Relaxed structures from a DFT study of P substituting for Si at the coincidence interface of Pnma NiSi(010) with two sheets of graphene

They can include metastable forms and reference structures, such as a clean host or a free molecule. Learned potentials proposed many of the starting structures, and made any amorphous part.

A slab (C84Ni65PSi64), relaxed in r2SCAN+rVV10 with the first 58 atoms held:
214
Lattice="5.0979 5.5565 0 -10.1958 11.1131 0 0 0 31.92" pbc="T T F"
C -0.594 2.065 9.863
C 0.781 2.507 9.867
C -1.647 3.036 9.866
C 1.106 3.917 9.866
C -1.322 4.446 9.875
C 2.48 4.359 9.868
C 0.053 4.889 9.871
C -3.749 4.976 9.891
C -2.375 5.417 9.891
C 2.805 5.77 9.868
C -4.802 5.947 9.9
C 4.179 6.213 9.862
C 0.378 6.3 9.873
C 1.752 6.742 9.866
C -2.049 6.828 9.9
C -0.675 7.27 9.892
C -4.477 7.357 9.908
C -3.103 7.799 9.903
C -6.905 7.886 9.902
C 2.077 8.152 9.867
C -5.531 8.328 9.909
C -0.35 8.68 9.893
C -7.959 8.858 9.888
C 1.024 9.122 9.882
C -2.778 9.209 9.908
C -5.206 9.739 9.904
C -1.403 9.651 9.904
C -3.831 10.181 9.909
C -7.634 10.268 9.876
C -6.26 10.71 9.884
C -1.078 11.061 9.904
C -8.687 11.239 9.863
C -3.506 11.59 9.909
C -2.132 12.033 9.91
C -5.935 12.12 9.878
C -8.362 12.648 9.864
C -4.56 12.562 9.895
C -6.988 13.09 9.866
C -4.235 13.972 9.882
C -6.663 14.5 9.867
C -5.289 14.943 9.87
C -4.963 16.354 9.863
Si -2.741 3.088 13.341
Si 2.358 3.109 13.333
Si -0.199 5.089 13.341
Si -2.754 8.647 13.346
Si -7.851 8.66 13.332
Si -5.306 10.656 13.338
Si -0.206 10.655 13.345
Si -5.287 16.213 13.329
Ni 0.627 1.664 13.402
Ni -1.927 6.532 13.411
Ni 3.173 6.527 13.409
Ni -4.482 7.213 13.417
Ni 0.625 7.204 13.419
Ni -7.029 12.102 13.413
Ni -1.935 12.096 13.412
Ni -4.481 12.772 13.406
C 0.507 1.035 6.506
C -0.547 2.008 6.505
C 2.206 2.887 6.506
C -0.221 3.416 6.506
C -2.649 3.946 6.512
C 1.153 3.86 6.506
C -1.275 4.389 6.51
C 3.906 4.739 6.506
C -3.703 4.918 6.518
C 1.478 5.269 6.506
C 2.852 5.712 6.505
C -0.95 5.798 6.512
C 0.424 6.242 6.51
C -3.377 6.327 6.52
C -2.003 6.771 6.518
C -5.805 6.856 6.524
C 3.177 7.121 6.506
C -4.431 7.3 6.524
C 0.75 7.65 6.512
C -6.858 7.829 6.522
C 2.124 8.094 6.51
C -1.678 8.179 6.52
C -0.304 8.623 6.518
C -4.105 8.708 6.524
C -6.533 9.238 6.52
C -2.731 9.152 6.524
C -5.159 9.681 6.523
C -8.961 9.767 6.512
C 0.021 10.031 6.52
C -7.587 10.21 6.515
C -2.406 10.56 6.524
C -1.032 11.004 6.524
C -4.834 11.09 6.521
C -3.46 11.533 6.523
C -7.261 11.619 6.512
C -5.887 12.063 6.515
C -8.315 12.592 6.508
C -3.134 12.942 6.52
C -5.562 13.471 6.512
C -4.188 13.915 6.515
C -6.616 14.444 6.508
C -4.916 16.296 6.508
Si -0.931 2.232 14.948
Si -3.486 5.945 14.945
Si -6.042 7.806 14.944
Si -0.936 7.796 14.944
Si -3.489 11.513 14.947
Si -6.035 13.362 14.947
Ni 0.728 3.763 14.956
Ni -1.824 4.418 14.961
Ni 3.281 4.427 14.96
Si 1.616 5.944 14.951
Ni -4.377 9.328 14.953
Ni 0.728 9.319 14.954
Ni -6.928 9.989 14.954
Ni -1.829 9.982 14.957
Si -8.588 11.522 14.953
Ni -4.372 14.889 14.956
Si -2.774 3.156 16.609
Si 2.323 3.176 16.617
Si -0.222 5.012 16.616
Ni -1.903 6.525 16.63
Ni 3.195 6.529 16.646
Ni -4.457 7.214 16.634
Ni 0.643 7.206 16.639
Si -7.873 8.734 16.61
Si -2.775 8.716 16.602
Si -5.327 10.592 16.604
Si -0.226 10.58 16.605
Ni -7.002 12.1 16.643
Ni -1.903 12.096 16.637
Ni -4.455 12.782 16.637
Si -5.318 16.142 16.618
Ni 0.643 1.665 16.651
Si -0.956 2.244 18.304
Ni 0.73 3.752 18.307
Ni -1.825 4.422 18.283
Ni 3.281 4.439 18.299
Si -3.509 5.927 18.274
Si 1.59 5.934 18.294
Si -6.051 7.824 18.28
Si -0.962 7.8 18.281
Ni -4.364 9.322 18.273
Ni 0.728 9.305 18.281
Ni -6.915 10.005 18.285
Ni -1.82 9.989 18.276
Si -8.602 11.509 18.303
Si -3.502 11.505 18.28
Si -6.052 13.377 18.29
Ni -4.363 14.884 18.293
Ni -1.928 6.52 19.936
Ni -4.454 7.205 19.933
Ni 0.62 7.202 19.939
Si -2.777 8.702 19.922
Si -5.309 10.605 19.937
Si -0.223 10.582 19.939
Ni -1.902 12.105 19.92
Ni -4.45 12.791 19.933
Ni 0.642 1.655 19.97
Si -2.785 3.154 19.952
Si 2.335 3.168 19.969
Si -0.247 5.017 19.955
Ni 3.184 6.53 19.96
Si -7.863 8.744 19.957
Ni -6.996 12.108 19.953
Si -5.322 16.14 19.971
Ni -1.848 9.983 21.548
Ni 0.712 3.735 21.594
Ni -1.854 4.42 21.626
Ni 3.264 4.442 21.639
Si 1.577 5.939 21.616
Si -6.016 7.848 21.573
Si -1.006 7.761 21.64
Ni -4.354 9.339 21.597
Ni 0.706 9.282 21.588
Ni -6.888 10.028 21.611
Si -8.576 11.513 21.643
Si -3.495 11.544 21.622
Si -6.019 13.355 21.65
Ni -4.36 14.886 21.619
Si -0.985 2.225 21.657
Si -3.49 5.966 21.662
Si -0.335 10.571 23.145
Ni 0.58 7.185 23.235
Si -2.778 8.705 23.24
Ni -1.895 12.184 23.16
Ni 0.639 1.625 23.282
Si 2.311 3.149 23.287
Si -2.854 3.168 23.33
Si -0.26 4.977 23.264
Ni 3.131 6.554 23.334
Ni -4.468 7.2 23.335
Si -7.83 8.762 23.298
Si -5.266 10.605 23.288
Ni -6.966 12.12 23.331
Ni -4.402 12.813 23.279
Si -5.345 16.147 23.307
Ni -1.926 6.531 23.435
Ni 0.443 9.241 24.744
Ni 0.731 3.693 24.792
Ni -1.796 4.396 24.841
Ni 3.231 4.514 24.81
Ni -4.313 14.89 24.829
Si -0.991 2.272 24.934
Si -3.604 5.7 24.927
Ni -4.169 9.43 24.884
Ni -6.873 10.02 24.866
Si -8.624 11.446 24.942
Si 1.413 5.829 24.972
Si -5.991 7.998 25.018
Si -6.144 13.597 24.987
Si -3.06 11.547 25.079
P -0.503 7.233 25.259
Ni -0.771 11.363 25.253
Ni -5.202 11.687 25.325
Si -1.825 9.341 25.415

A slab (C84Ni65PSi64), relaxed in r2SCAN+rVV10 with the first 58 atoms held:
214
Lattice="5.0979 5.5565 0 -10.1958 11.1131 0 0 0 31.92" pbc="T T F"
C -0.594 2.065 9.863
C 0.781 2.507 9.867
C -1.647 3.036 9.866
C 1.106 3.917 9.866
C -1.322 4.446 9.875
C 2.48 4.359 9.868
C 0.053 4.889 9.871
C -3.749 4.976 9.891
C -2.375 5.417 9.891
C 2.805 5.77 9.868
C -4.802 5.947 9.9
C 4.179 6.213 9.862
C 0.378 6.3 9.873
C 1.752 6.742 9.866
C -2.049 6.828 9.9
C -0.675 7.27 9.892
C -4.477 7.357 9.908
C -3.103 7.799 9.903
C -6.905 7.886 9.902
C 2.077 8.152 9.867
C -5.531 8.328 9.909
C -0.35 8.68 9.893
C -7.959 8.858 9.888
C 1.024 9.122 9.882
C -2.778 9.209 9.908
C -5.206 9.739 9.904
C -1.403 9.651 9.904
C -3.831 10.181 9.909
C -7.634 10.268 9.876
C -6.26 10.71 9.884
C -1.078 11.061 9.904
C -8.687 11.239 9.863
C -3.506 11.59 9.909
C -2.132 12.033 9.91
C -5.935 12.12 9.878
C -8.362 12.648 9.864
C -4.56 12.562 9.895
C -6.988 13.09 9.866
C -4.235 13.972 9.882
C -6.663 14.5 9.867
C -5.289 14.943 9.87
C -4.963 16.354 9.863
Si -2.741 3.088 13.341
Si 2.358 3.109 13.333
Si -0.199 5.089 13.341
Si -2.754 8.647 13.346
Si -7.851 8.66 13.332
Si -5.306 10.656 13.338
Si -0.206 10.655 13.345
Si -5.287 16.213 13.329
Ni 0.627 1.664 13.402
Ni -1.927 6.532 13.411
Ni 3.173 6.527 13.409
Ni -4.482 7.213 13.417
Ni 0.625 7.204 13.419
Ni -7.029 12.102 13.413
Ni -1.935 12.096 13.412
Ni -4.481 12.772 13.406
C 0.424 1.118 6.504
C -0.63 2.091 6.504
C 2.123 2.971 6.504
C -0.304 3.5 6.505
C 1.07 3.944 6.504
C -2.732 4.029 6.511
C -1.358 4.473 6.509
C 3.822 4.823 6.504
C -3.786 5.002 6.517
C 1.395 5.352 6.505
C 2.769 5.796 6.504
C -1.033 5.881 6.512
C 0.341 6.325 6.509
C -3.46 6.41 6.519
C -5.888 6.94 6.522
C -2.086 6.854 6.517
C 3.094 7.204 6.505
C -4.514 7.383 6.522
C 0.667 7.733 6.511
C -6.941 7.913 6.52
C 2.04 8.177 6.509
C -1.761 8.263 6.519
C -0.387 8.706 6.517
C -4.189 8.792 6.522
C -2.815 9.236 6.522
C -6.616 9.321 6.517
C -5.242 9.765 6.52
C -0.062 10.115 6.519
C -7.67 10.294 6.512
C -2.489 10.644 6.522
C -1.115 11.088 6.522
C -4.917 11.173 6.518
C -3.543 11.617 6.52
C -7.344 11.702 6.509
C -5.97 12.146 6.512
C -8.398 12.675 6.505
C -3.218 13.025 6.517
C -5.645 13.555 6.509
C -4.271 13.998 6.512
C -6.699 14.528 6.505
C -3.946 15.407 6.509
C -4.999 16.38 6.505
Si -0.929 2.233 14.946
Si -3.486 5.944 14.945
Si -6.043 7.806 14.944
Si -0.935 7.796 14.944
Si -3.491 11.515 14.948
Si -6.035 13.361 14.949
Ni 0.731 3.763 14.955
Ni -1.823 4.418 14.958
Ni 3.283 4.428 14.96
Si 1.618 5.944 14.951
Ni -4.38 9.329 14.955
Ni 0.728 9.319 14.955
Ni -6.929 9.989 14.957
Ni -1.831 9.982 14.955
Si -8.587 11.522 14.952
Ni -4.372 14.89 14.956
Ni 0.647 1.666 16.649
Si -2.766 3.157 16.611
Si 2.327 3.179 16.619
Si -0.221 5.011 16.614
Ni -1.902 6.523 16.628
Ni 3.201 6.53 16.645
Ni -4.46 7.213 16.637
Ni 0.648 7.206 16.638
Si -7.879 8.738 16.614
Si -2.777 8.713 16.599
Si -5.332 10.595 16.605
Si -0.23 10.58 16.602
Ni -7.005 12.103 16.649
Ni -1.907 12.096 16.635
Ni -4.458 12.785 16.641
Si -5.314 16.142 16.62
Si -0.945 2.244 18.304
Ni 0.737 3.752 18.304
Ni -1.816 4.423 18.289
Ni 3.289 4.441 18.304
Si -3.504 5.921 18.271
Si 1.601 5.933 18.291
Si -6.063 7.826 18.278
Si -0.965 7.797 18.278
Ni -4.371 9.323 18.268
Ni 0.726 9.301 18.273
Ni -6.921 10.008 18.291
Ni -1.827 9.985 18.268
Si -8.602 11.522 18.315
Si -3.507 11.503 18.278
Si -6.053 13.379 18.299
Ni -4.364 14.891 18.304
Si -2.774 3.151 19.945
Ni -1.921 6.515 19.938
Ni -4.466 7.202 19.912
Ni 0.632 7.205 19.924
Si -2.786 8.697 19.916
Si -5.313 10.602 19.94
Si -0.237 10.572 19.929
Ni -1.912 12.1 19.919
Ni -4.452 12.79 19.936
Ni 0.645 1.666 19.995
Si 2.335 3.182 19.981
Si -0.233 5.015 19.96
Ni 3.199 6.535 19.965
Si -7.867 8.744 19.965
Ni -6.997 12.115 19.969
Si -5.313 16.148 19.986
Ni 0.722 3.753 21.622
Ni -1.859 4.42 21.613
Si -3.552 5.931 21.608
Si 1.607 5.981 21.615
Si -6.023 7.832 21.573
Si -0.976 7.774 21.611
Ni -4.358 9.323 21.593
Ni 0.716 9.278 21.584
Ni -6.893 10.027 21.613
Ni -1.855 9.967 21.552
Si -3.496 11.531 21.619
Ni -4.359 14.902 21.645
Si -0.983 2.239 21.682
Ni 3.274 4.46 21.652
Si -8.579 11.533 21.678
Si -6.006 13.363 21.654
Si -0.229 5.074 23.212
Ni -1.98 6.51 23.231
Si -2.782 8.668 23.248
Si -0.375 10.505 23.18
Ni -1.898 12.158 23.165
Si 2.331 3.136 23.282
Ni -4.48 7.14 23.331
Ni 0.623 7.222 23.26
Si -7.818 8.734 23.288
Si -5.258 10.585 23.282
Ni -6.949 12.111 23.326
Ni -4.401 12.792 23.285
Si -5.351 16.178 23.336
Ni 0.64 1.652 23.365
Si -2.873 3.295 23.415
Ni 3.142 6.628 23.396
Ni 0.766 3.829 24.748
Ni 3.207 4.516 24.79
Ni 0.319 9.171 24.815
Ni -4.294 14.877 24.81
Si -0.98 2.49 24.884
Ni -1.706 4.67 24.902
Si -3.671 5.667 24.945
Ni -4.195 9.37 24.879
Ni -6.839 9.964 24.859
Si -8.554 11.401 24.935
P 1.485 5.888 25.023
Si -5.998 7.926 25.022
Si -6.12 13.602 24.971
Si -3.088 11.474 25.061
Si -0.707 6.962 25.185
Ni -0.83 11.292 25.297
Ni -5.227 11.665 25.327
Si -1.907 9.254 25.505

A slab (C84Ni65PSi64), relaxed in r2SCAN+rVV10 with the first 58 atoms held:
214
Lattice="5.0979 5.5565 0 -10.1958 11.1131 0 0 0 31.92" pbc="T T F"
C -0.594 2.065 9.863
C 0.781 2.507 9.867
C -1.647 3.036 9.866
C 1.106 3.917 9.866
C -1.322 4.446 9.875
C 2.48 4.359 9.868
C 0.053 4.889 9.871
C -3.749 4.976 9.891
C -2.375 5.417 9.891
C 2.805 5.77 9.868
C -4.802 5.947 9.9
C 4.179 6.213 9.862
C 0.378 6.3 9.873
C 1.752 6.742 9.866
C -2.049 6.828 9.9
C -0.675 7.27 9.892
C -4.477 7.357 9.908
C -3.103 7.799 9.903
C -6.905 7.886 9.902
C 2.077 8.152 9.867
C -5.531 8.328 9.909
C -0.35 8.68 9.893
C -7.959 8.858 9.888
C 1.024 9.122 9.882
C -2.778 9.209 9.908
C -5.206 9.739 9.904
C -1.403 9.651 9.904
C -3.831 10.181 9.909
C -7.634 10.268 9.876
C -6.26 10.71 9.884
C -1.078 11.061 9.904
C -8.687 11.239 9.863
C -3.506 11.59 9.909
C -2.132 12.033 9.91
C -5.935 12.12 9.878
C -8.362 12.648 9.864
C -4.56 12.562 9.895
C -6.988 13.09 9.866
C -4.235 13.972 9.882
C -6.663 14.5 9.867
C -5.289 14.943 9.87
C -4.963 16.354 9.863
Si -2.741 3.088 13.341
Si 2.358 3.109 13.333
Si -0.199 5.089 13.341
Si -2.754 8.647 13.346
Si -7.851 8.66 13.332
Si -5.306 10.656 13.338
Si -0.206 10.655 13.345
Si -5.287 16.213 13.329
Ni 0.627 1.664 13.402
Ni -1.927 6.532 13.411
Ni 3.173 6.527 13.409
Ni -4.482 7.213 13.417
Ni 0.625 7.204 13.419
Ni -7.029 12.102 13.413
Ni -1.935 12.096 13.412
Ni -4.481 12.772 13.406
C 0.323 1.031 6.503
C -0.731 2.004 6.503
C 2.022 2.883 6.503
C -0.406 3.413 6.504
C -2.833 3.942 6.511
C 0.968 3.856 6.504
C -1.459 4.386 6.509
C 3.721 4.736 6.503
C -3.887 4.915 6.516
C 1.294 5.265 6.505
C 2.668 5.709 6.504
C -1.134 5.794 6.511
C 0.24 6.238 6.509
C -3.561 6.323 6.519
C -2.187 6.767 6.517
C -5.989 6.852 6.521
C 2.993 7.117 6.504
C -4.615 7.296 6.521
C 0.566 7.646 6.511
C -7.043 7.825 6.519
C 1.94 8.09 6.508
C -1.862 8.175 6.519
C -0.488 8.619 6.517
C -4.29 8.704 6.521
C -2.916 9.148 6.522
C -6.717 9.234 6.517
C -5.343 9.678 6.519
C -0.163 10.028 6.519
C -7.771 10.207 6.511
C -2.59 10.557 6.522
C -1.216 11.001 6.522
C -5.018 11.086 6.517
C -3.644 11.53 6.52
C -7.445 11.615 6.508
C -6.072 12.059 6.511
C -8.499 12.588 6.505
C -3.319 12.938 6.517
C -5.746 13.467 6.509
C -4.372 13.911 6.512
C -6.8 14.44 6.505
C -4.047 15.319 6.508
C -5.1 16.293 6.505
Si -0.929 2.232 14.947
Si -3.485 5.943 14.943
Si -6.044 7.807 14.944
Si -0.934 7.796 14.944
Si -3.491 11.515 14.947
Si -6.036 13.363 14.948
Ni 0.731 3.764 14.955
Ni -1.821 4.417 14.961
Ni 3.283 4.429 14.961
Si 1.618 5.945 14.952
Ni -4.379 9.329 14.955
Ni 0.729 9.318 14.954
Ni -6.93 9.991 14.955
Ni -1.83 9.982 14.955
Si -8.588 11.524 14.953
Ni -4.373 14.891 14.955
Si -2.766 3.155 16.611
Si 2.325 3.182 16.621
Si -0.217 5.011 16.618
Ni -1.899 6.522 16.629
Ni 3.2 6.53 16.648
Ni -4.458 7.213 16.631
Ni 0.649 7.205 16.64
Si -7.882 8.739 16.611
Si -2.775 8.712 16.598
Si -5.332 10.598 16.602
Si -0.228 10.579 16.602
Ni -7.006 12.106 16.648
Ni -1.906 12.096 16.634
Ni -4.46 12.787 16.638
Si -5.315 16.143 16.622
Ni 0.645 1.668 16.651
Si -0.947 2.243 18.31
Ni 0.736 3.755 18.311
Ni -1.817 4.421 18.287
Ni 3.287 4.444 18.306
Si -3.507 5.919 18.266
Si 1.601 5.938 18.3
Si -6.062 7.832 18.267
Si -0.958 7.796 18.279
Ni -4.371 9.325 18.264
Ni 0.731 9.3 18.275
Ni -6.922 10.012 18.284
Ni -1.826 9.986 18.265
Si -8.603 11.523 18.314
Si -3.509 11.505 18.274
Si -6.053 13.382 18.299
Ni -4.365 14.894 18.307
Ni -1.927 6.513 19.927
Ni -4.467 7.203 19.905
Ni 0.634 7.204 19.942
Si -2.784 8.692 19.903
Si -5.315 10.609 19.929
Si -0.231 10.576 19.924
Ni -1.91 12.1 19.898
Ni -4.45 12.794 19.937
Ni 0.648 1.667 19.994
Si -2.777 3.159 19.957
Si 2.339 3.187 19.987
Si -0.235 5.018 19.964
Ni 3.196 6.539 19.979
Si -7.862 8.745 19.959
Ni -6.997 12.119 19.968
Si -5.318 16.15 19.989
Ni -1.852 9.969 21.528
Ni 0.727 3.753 21.618
Ni -1.858 4.429 21.623
Si -3.557 5.942 21.623
Si 1.604 5.971 21.638
Si -6.027 7.825 21.562
Si -0.992 7.771 21.601
Ni -4.358 9.323 21.566
Ni 0.704 9.29 21.59
Ni -6.888 10.025 21.605
Si -3.482 11.536 21.611
Ni -4.358 14.9 21.638
Si -0.969 2.247 21.682
Ni 3.274 4.457 21.671
Si -8.574 11.531 21.677
Si -6.011 13.368 21.656
Si -0.229 5.056 23.241
Ni 0.595 7.239 23.236
Si -2.786 8.678 23.218
Si -0.405 10.497 23.192
Ni -1.906 12.16 23.172
Si 2.317 3.15 23.319
Ni -1.983 6.512 23.252
Ni -4.502 7.16 23.334
Si -7.808 8.719 23.263
Si -5.245 10.589 23.252
Ni -6.939 12.105 23.329
Ni -4.397 12.792 23.284
Si -5.334 16.171 23.339
Ni 0.659 1.634 23.367
Si -2.857 3.263 23.392
Ni 3.159 6.619 23.379
Ni 0.752 3.791 24.803
Ni 3.235 4.522 24.802
Ni 0.391 9.204 24.805
Ni -4.262 14.871 24.797
Si -0.995 2.442 24.904
Ni -1.727 4.628 24.898
Si -3.664 5.683 24.905
Ni -4.208 9.35 24.86
Ni -6.796 9.864 24.851
Si -8.495 11.374 24.928
Si 1.468 5.928 25.001
Si -3.134 11.405 24.991
Si -6.099 13.612 24.969
Si -0.731 6.991 25.215
P -5.847 7.918 25.159
Ni -0.852 11.326 25.307
Ni -5.269 11.646 25.311
Si -1.864 9.228 25.431
